We ran r²SCAN+rVV10 on the reaction Si-N + CH3OH → Si-OCH3 + H-N of one molecule with one Si-N bond in amorphous Si36N22C28H54 (SiCN:H, [H] = 39 at.%) (at one 1.79 Å bond picked for a low product, with the attacked Si bonded to 4 N, and the leaving N to 3 Si at angles of 112° and 127° to the bond, with the molecule beside it, before it reacts) (remark: the glass is a bond-switching model) and found that its internuclear distance r between the attacked silicon and the leaving nitrogen is 1.78 angstrom, its d(Si–O) between the attacked atom and the O from the molecule is 5.46 angstrom, its O–H distance (O from the molecule, H the transferred atom) is 0.97 angstrom and its internuclear distance r from the migrating H to the leaving-group N is 4.86 angstrom.